KBi (space group P4/mmm, #123) by r2SCAN+rVV10 => formation energy with respect to competing phases 42 meV/atom, N(E_F) 0.34 per eV per atom
Mn2FeNi (space group P4mm) by DFT (r2SCAN) => formation energy with respect to competing phases 58 meV/atom, N(E_F) 0.40 per eV per atom
Sr2NbSbO6 (space group R3) by DFT (r2SCAN) => formation energy with respect to competing phases 114 meV/atom
Ag₂TaVO₆ (space group Pmc2₁, #26) by DFT (r2SCAN) => formation energy with respect to competing phases 56 meV/atom
As2O3Te2Cl8 (space group I-4) by r2SCAN+rVV10 => formation energy with respect to competing phases 39 meV/atom
PbF2 (space group P63mc) by DFT (r2SCAN) => formation energy with respect to competing phases 50 meV/atom
ZrNI (space group Cc) by r2SCAN+rVV10 => formation energy with respect to competing phases 55 meV/atom
La3NiN3 (space group P4/mmm) by DFT (r2SCAN) => formation energy with respect to competing phases 7 meV/atom, N(E_F) 0.27 per eV per atom
Zr₂Cu₂Ga (space group P4/mbm, #127) by DFT (r2SCAN) => formation energy with respect to competing phases 60 meV/atom, N(E_F) 0.64 per eV per atom
ThSi₂As₄ (space group Cccm, #66) by DFT (r2SCAN) => formation energy with respect to competing phases 82 meV/atom
LiMgAgSn (space group F4̄3m, #216) by DFT (r2SCAN) => formation energy with respect to competing phases 86 meV/atom, N(E_F) 0.13 per eV per atom
MgPtTe (space group F4̄3m, #216) by DFT (r2SCAN) => formation energy with respect to competing phases 78 meV/atom, N(E_F) 0.13 per eV per atom